Computed values

* LiVF6 in C2/m, monoclinic, +1.2% uniaxial strain along [001]: r²SCAN+D3(BJ) (remark: without LO-TO splitting) highest-frequency Γ mode without LO–TO splitting 691 cm-1
* La3CuSnSe7 in P63, +1.2% biaxial strain in the (0001) plane: DFT-PBEsol mean atomic volume 25.7 Å3/atom
* ordered PtTa0.75Nb0.25 in I4/mmm, tetragonal: DFT-HSE06 mean atomic volume 16.0 Å3/atom
* Lu3TaO7 in C2221, orthorhombic, on the lattice of La3TaO7: DFT-HSE06 theoretical minimum direct energy gap 5.022 eV
* ordered Ba2Mg0.5Zn1.5Al in Cm, monoclinic: PET-OMat-S (machine-learned potential) mean atomic volume 31.7 Å3/atom
* SnGe4O9 in C2: AM05 ε∞ (isotropic average) 3.912, direction-averaged n(0) 1.978
* Ni5GeSi in P4/mmm, tetragonal: DFT-r2SCAN mean atomic volume 11.5 Å3/atom
* ordered KTlSe0.5S1.5 in Fmm2, orthorhombic: DFT (LDA) harmonic mean of the directional hole effective masses 0.882 m0, mixing enthalpy with respect to I4/mcm KTlSe2 and I4/mcm KTlS2 4.464 meV/atom